With TASK, we obtain for W2MoSe4Te2 (P3m1, no. 156) ((0001) plane strained biaxially by +0.75%) (remark: doubtful) a directionally averaged hole effective mass (harmonic mean) of 1.012 m₀. Calculations on Mn4CoPd15 (P4/mmm) with SOGGA (remark: doubtful: it includes the strain energy of another functional's geometry) yield a formation enthalpy of -0.13 eV atom⁻¹. Calculations on Ba2UMnS6 (Fm-3m, no. 225) (uniaxial strain ∥ [110]: +1.5%, transverse dimensions constant) with HISS yield a net magnetic moment μ of 0.50 μ_B/atom. Calculations on Mg2Zn5O7 (Imm2, no. 44) (Imm2-ordered, unlike-pair fraction 43%) with PBEsol yield a calculated bandgap energy of 1.12 eV. With SevenNet-0+D3(BJ) (machine-learned potential), we obtain for NOF (P212121, no. 19) (remark: doubtful: it relaxed to a cell whose proportions differ from the given one's by over 8%) a bulk modulus K of 16 GPa. With WC, we obtain for Al2Se3 (I41md, no. 109) a me* of 0.30 m₀. Calculations on AgAlS2O8 (C2/m, no. 12) with HSE06 yield a calculated bandgap energy of 5.59 eV. With PBEsol+DMFT, we obtain for Co2MnNi6 (C2/m, no. 12) a maximum long-time d-shell magnetic moment in the paramagnetic phase of 3.358 μB and a maximum short-time (τ = 0) d-shell moment of 3.564 μB. Calculations on ZrPtSi (Pnma, no. 62) (uniaxially strained by +3.6% along [100]) with optPBE-vdW yield an energy difference ΔE with respect to the unstrained lattice of 12.22 meV/atom and a uniaxial stress σ (positive in tension) of 6.321 GPa. With PBEsol, we obtain for InGa6P7 (I-4m2, no. 119) a directionally averaged hole effective mass (harmonic mean) of 0.214 m₀. Calculations on Fe4Co4SiGe3 (Cm, no. 8) with r²SCAN (remark: doubtful: this method may have relaxed the cell to another structure than the given one) yield a largest single-site spin moment (m_max) of 2.896 μB. With LDA, we obtain for Co7Pb (I4/mmm) a density of states within about 0.2 eV of the Fermi energy of 1.370 states/eV per atom, a near-EF spin polarization of -67.85 % and a largest single-site spin moment (m_max) of 1.522 μB. Calculations on Ni2In (Cmcm, no. 63) (uniaxial strain ∥ [100]: +3%, transverse dimensions constant) with r²SCAN yield a mean distance to the closest neighbouring atom of 2.580 angstrom, a smallest first-neighbour distance of nickel of 2.577 angstrom and a d_max from Ni to its first coordination shell of 2.888 angstrom. With r²SCAN, we obtain for HfNb2Mo (Immm) an average volume per atom of 18.2 Å³/atom. Calculations on CHCl3 (P63) (at 3 GPa) with HSE06+D3 yield an average volume per atom of 17.5 Å³/atom. With r²SCAN, we obtain for Hf2CoAl3 (Cmmm, no. 65) a density of states within about 0.2 eV of the Fermi energy of 0.735 states/eV per atom. With PET-OMAD-S (machine-learned potential), we obtain for Mg4IrPtAl2 (P-6m2) (at 4 GPa) an average volume per atom of 16.7 Å³/atom. With HISS, we obtain for Ti6AuIn (Pm-3, no. 200) (pressurized to 1.5 GPa) an average volume per atom of 16.8 Å³/atom. Calculations on InTe2 (P-3m1, no. 164) with LDA yield a density of states within about 0.2 eV of the Fermi energy of 0.527 states/eV per atom and a mean Fermi speed of 8.275 10⁵ m/s. Calculations on As2SSe2 (R-3m, no. 166) (uniaxially strained by -1.2% along [11-20]) with rev-vdW-DF2 yield an average volume per atom of 22.1 Å³/atom. Calculations on KB2BiO6 (R-3) with PBEsol yield a bulk modulus K of 52 GPa. With HSE06, we obtain for AgCu2GaTe4 (Amm2) a density of states within about 0.4 eV of the Fermi energy of 0.365 states/eV per atom. With PBEsol, we obtain for Cs2NbI6 (Fm-3m, no. 225) (under biaxial strain of +2.4% in the (110) plane, other dimensions fixed) an energy difference ΔE with respect to the unstrained lattice of 3.726 meV/atom and a direction-averaged in-plane stress σip (positive for tension) of 0.559 GPa. Calculations on B20 CrGe (P213, no. 198) (uniaxially strained by +0.75% along [111]) with PBEsol yield a net magnetic moment μ of 0.37 μ_B/atom. With HISS+SOC, we obtain for Hf2WAl2Ga (C2/m, no. 12) (strained +4.5% in shear between [001] and [010]) a calculated bandgap energy of 0.00 eV. Calculations on Ga2ZnN (Cmcm, no. 63) with BEEF-vdW yield a calculated bandgap energy of 0.00 eV. Calculations on Pu2Rh2In (P4/mbm, no. 127) with PBEsol yield an average volume per atom of 20.2 Å³/atom. Calculations on Sn2SeTe (Cm, no. 8) (uniaxially strained by +1% along [100]) with HSE06 yield a calculated bandgap energy of 0.63 eV. Calculations on Cu2Ge (P4/nmm, no. 129) with RPA@r²SCAN yield an E − E(Fm-3m) of -96.57 meV/atom. Calculations on LaPt (P63/mmc, no. 194) with PBEsol yield an average volume per atom of 25.6 Å³/atom. Calculations on HgCd4Se2Te3 (R3m) with r²SCAN yield a directionally averaged hole effective mass (harmonic mean) of 0.142 m₀. With optPBE-vdW, we obtain for Hf4MnFe3 (P4/mmm, no. 123) (pressurized to 8 GPa) a density of states within about 0.2 eV of the Fermi energy of 0.562 states/eV per atom and a largest single-site spin moment (m_max) of 0.001 μB.